formation of solid MoSi₂ from gaseous Mo(C₆H₆)₂ and Si₂H₆ with release of 2 C₆H₆(g) and 3 H₂(g) / optB88-vdW//rev-vdW-DF2 (remark: this method missed its lab check, putting depositions too far uphill) / reaction energy from total electronic energies: -3.08 eV / Gibbs free energy of reaction at 200 °C and 1 bar partial pressure of each gas: -4.80 eV / Gibbs free energy of reaction at 300 °C and 1 bar partial pressure of each gas: -5.13 eV / Gibbs free energy of reaction at 400 °C and 1 bar partial pressure of each gas: -5.47 eV
reaction Sc(acac)3(g) + SiH3N(CH3)2(g) → ScSi(s) + 9/4 CH3C(O)CHCCH2(g) + CH3NCH2(g) + 15/4 CO(g) + 23/4 H2(g), acac: acetylacetonate / RPBE//rev-vdW-DF2 (remark: this method missed its lab check, putting depositions too far uphill) / reaction energy from total electronic energies: 14.18 eV / Gibbs free energy of reaction at 200 °C and 1 bar partial pressure of each gas: 5.12 eV / Gibbs free energy of reaction at 300 °C and 1 bar partial pressure of each gas: 3.54 eV / Gibbs free energy of reaction at 400 °C and 1 bar partial pressure of each gas: 1.96 eV
reaction MoCp2Cl2(g) + 5/7 (CH3)3CNH2(g) → Mo(s) + 16/7 CpH(g) + 5/7 CH3CN(g) + 2 HCl(g) / optB88-vdW//rev-vdW-DF2 (remark: this method missed its lab check, putting depositions too far uphill) / reaction energy from total electronic energies: 3.54 eV / Gibbs free energy of reaction at 200 °C and 1 bar partial pressure of each gas: 0.61 eV / Gibbs free energy of reaction at 300 °C and 1 bar partial pressure of each gas: 0.09 eV / Gibbs free energy of reaction at 400 °C and 1 bar partial pressure of each gas: -0.42 eV
reaction WCl₆(g) + 3/2 Si₂H₆(g) → W(cr) + 3 SiCl₂(g) + 9/2 H₂(g) / optB88-vdW//rev-vdW-DF2 (remark: this method missed its lab check, putting depositions too far uphill) / reaction energy from total electronic energies: 0.73 eV / Gibbs free energy of reaction at 200 °C and 1 bar partial pressure of each gas: -2.81 eV / Gibbs free energy of reaction at 300 °C and 1 bar partial pressure of each gas: -3.48 eV / Gibbs free energy of reaction at 400 °C and 1 bar partial pressure of each gas: -4.15 eV
reaction of gaseous TiF₄ with 8 SiH₂I₂(g) to give solid TiSi₂, 4 SiI₄(g), 2 SiF₂(g) and 8 H₂(g) / optB88-vdW//rev-vdW-DF2 (remark: this method missed its lab check, putting depositions too far uphill) / reaction energy from total electronic energies: 1.88 eV / Gibbs free energy of reaction at 200 °C and 1 bar partial pressure of each gas: -0.51 eV / Gibbs free energy of reaction at 300 °C and 1 bar partial pressure of each gas: -0.95 eV / Gibbs free energy of reaction at 400 °C and 1 bar partial pressure of each gas: -1.39 eV
the reaction Ir(hfac)(CO)2(g) + 15/4 O2(g) → Ir(s) + 3 CF2O(g) + 4 CO2(g) + 1/2 H2O(g), hfac: hexafluoroacetylacetonate / rev-vdW-DF2 (remark: this method missed its lab check, putting depositions too far uphill) / reaction energy from total electronic energies: -16.14 eV / Gibbs free energy of reaction at 200 °C and 1 bar partial pressure of each gas: -18.12 eV / Gibbs free energy of reaction at 300 °C and 1 bar partial pressure of each gas: -18.52 eV / Gibbs free energy of reaction at 400 °C and 1 bar partial pressure of each gas: -18.92 eV
reaction Zr(N(CH3)2)3Cp(g) + 2 SiH3N(CH3)2(g) → ZrSi2(s) + 5 CH3NCH2(g) + 5/2 C2H4(g) + 3 H2(g) / r2SCAN+rVV10//rev-vdW-DF2 (remark: this method missed its lab check, putting depositions too far uphill) / reaction energy from total electronic energies: 7.44 eV / Gibbs free energy of reaction at 200 °C and 1 bar partial pressure of each gas: 1.71 eV / Gibbs free energy of reaction at 300 °C and 1 bar partial pressure of each gas: 0.65 eV / Gibbs free energy of reaction at 400 °C and 1 bar partial pressure of each gas: -0.41 eV
reaction NbH3Cp2(g) + 13/3 SiH2I2(g) → NbSi2(s) + cyclo[CH(SiH3)CHCHCHCH](g) + 5/3 CH3CCH(g) + 4/3 SiI2(g) + 1/2 H2(g) + 6 HI(g) / RPBE//rev-vdW-DF2 (remark: this method missed its lab check, putting depositions too far uphill) / reaction energy from total electronic energies: 6.41 eV / Gibbs free energy of reaction at 200 °C and 1 bar partial pressure of each gas: 2.51 eV / Gibbs free energy of reaction at 300 °C and 1 bar partial pressure of each gas: 1.76 eV / Gibbs free energy of reaction at 400 °C and 1 bar partial pressure of each gas: 1.01 eV
reaction of 5 Ti(CH₃CH(CH₃)O)4 with 3 SiH₃N(CH₃)₂, both gaseous, to give solid Ti₅Si₃ plus 20 CH₃C(CH₃)O, 3 CH₃NCH₂ and 16 H₂ in the gas phase / optB88-vdW//rev-vdW-DF2 (remark: this method missed its lab check, putting depositions too far uphill) / reaction energy from total electronic energies: 35.36 eV / Gibbs free energy of reaction at 200 °C and 1 bar partial pressure of each gas: 8.97 eV / Gibbs free energy of reaction at 300 °C and 1 bar partial pressure of each gas: 4.35 eV / Gibbs free energy of reaction at 400 °C and 1 bar partial pressure of each gas: -0.28 eV
reaction 5 MoCl5(g) + 34/3 SiH3CH3(g) → Mo5Si3(s) + 25/3 SiCl3CH3(g) + 31/2 H2(g) + 3 CH4(g) / rev-vdW-DF2 (remark: this method missed its lab check, putting depositions too far uphill) / reaction energy from total electronic energies: -22.88 eV / Gibbs free energy of reaction at 200 °C and 1 bar partial pressure of each gas: -27.46 eV / Gibbs free energy of reaction at 300 °C and 1 bar partial pressure of each gas: -28.34 eV / Gibbs free energy of reaction at 400 °C and 1 bar partial pressure of each gas: -29.24 eV
reaction Ni(EtCp)2(g) + 2 SiH4(g) → NiSi2(s) + 2 cyclo[C(CHCH3)CHCHCHCH](g) + 5 H2(g) / RPBE//rev-vdW-DF2 (remark: this method missed its lab check, putting depositions too far uphill) / reaction energy from total electronic energies: 0.10 eV / Gibbs free energy of reaction at 200 °C and 1 bar partial pressure of each gas: -2.63 eV / Gibbs free energy of reaction at 300 °C and 1 bar partial pressure of each gas: -3.11 eV / Gibbs free energy of reaction at 400 °C and 1 bar partial pressure of each gas: -3.61 eV
reaction 14 Mo2N(s) + Mo(CO)6(g) → 6 Mo2C(s) + 3 MoO2(s) + 14 MoN(s) / RPBE//rev-vdW-DF2 (remark: this method missed its lab check, putting depositions too far uphill) / reaction energy from total electronic energies: -7.89 eV / Gibbs free energy of reaction at 200 °C and 1 bar partial pressure of each gas: -5.29 eV / Gibbs free energy of reaction at 300 °C and 1 bar partial pressure of each gas: -4.72 eV / Gibbs free energy of reaction at 400 °C and 1 bar partial pressure of each gas: -4.14 eV
Ni(CH₂CHCH₂)₂/O₃ process for Ni, Ni(CH₂CHCH₂)₂(g) + 17 O₃(g) → Ni(s) + 6 CO₂(g) + 17 O₂(g) + 5 H₂O(g) / r2SCAN+rVV10//rev-vdW-DF2 (remark: this method missed its lab check, putting depositions too far uphill) / reaction energy from total electronic energies: -67.03 eV / Gibbs free energy of reaction at 200 °C and 1 bar partial pressure of each gas: -73.46 eV / Gibbs free energy of reaction at 300 °C and 1 bar partial pressure of each gas: -74.88 eV / Gibbs free energy of reaction at 400 °C and 1 bar partial pressure of each gas: -76.26 eV
reaction Ni(iPr-amd)2(g) + Al(C2H5)3(g) → NiAl(s) + HiPr-amd(g) + CH3CHCH2(g) + CH3CCH(g) + CH3CN(g) + 3 C2H4(g) + 3 H2(g) + 1/2 N2(g), HiPr-amd: N,N'-diisopropylacetamidine, iPr-amd: N,N'-diisopropylacetamidinate / RPBE//rev-vdW-DF2 (remark: this method missed its lab check, putting depositions too far uphill) / reaction energy from total electronic energies: 3.06 eV / Gibbs free energy of reaction at 200 °C and 1 bar partial pressure of each gas: -4.04 eV / Gibbs free energy of reaction at 300 °C and 1 bar partial pressure of each gas: -5.30 eV / Gibbs free energy of reaction at 400 °C and 1 bar partial pressure of each gas: -6.55 eV
reaction 1/2 [Cu(iPr-amd)]2(g) + 1/2 N2O(g) → Cu(s) + CH3CH(CH3)NC(CH3)NC(CH3)CH3(g) + 1/2 N2(g) + 1/2 H2O(g), iPr-amd: N,N'-diisopropylacetamidinate / RPBE//rev-vdW-DF2 (remark: this method missed its lab check, putting depositions too far uphill) / reaction energy from total electronic energies: -1.16 eV / Gibbs free energy of reaction at 200 °C and 1 bar partial pressure of each gas: -2.19 eV / Gibbs free energy of reaction at 300 °C and 1 bar partial pressure of each gas: -2.39 eV / Gibbs free energy of reaction at 400 °C and 1 bar partial pressure of each gas: -2.58 eV
the reaction Mo((CH3)3CN)2(N(CH3)2)2(g) + 2 NH3(g) → MoN(s) + 2 CH3C(CH2)CH3(g) + 4 HCN(g) + 8 H2(g) + 1/2 N2(g) / r2SCAN+rVV10//rev-vdW-DF2 (remark: this method missed its lab check, putting depositions too far uphill) / reaction energy from total electronic energies: 10.56 eV / Gibbs free energy of reaction at 200 °C and 1 bar partial pressure of each gas: 0.97 eV / Gibbs free energy of reaction at 300 °C and 1 bar partial pressure of each gas: -0.60 eV / Gibbs free energy of reaction at 400 °C and 1 bar partial pressure of each gas: -2.19 eV